DFT results

compound, symmetry, method, static dielectric constant ε_0, lab value
InSSb, No. 12, r2SCAN and r2SCAN+rVV10, 11.1, -
Bi2O3, P-421c, r2SCAN, 34.1, "Bi2O3 (P21/c): static permittivity 18.2 (298 K, at 2 MHz)"
MgNiO₇P₂, No. 5, PBEsol+U, 8.9, -
CrCs₂O₄, No. 62, r2SCAN, 7.0, -
OsCl4, Cmmm, r2SCAN+rVV10 and HSE06, 5.5, -
half-Heusler PtSbTb, -, r2SCAN, 19.3, -
Ba3FeNb2O9, C2/m, r2SCAN+U and HSE06, 42.6, -
orthorhombic CaH₂, -, r2SCAN, 10.9, -